First-principles data

(121) perovskite YFeO3 surface | r²SCAN+U | ionization energy: 6.0 eV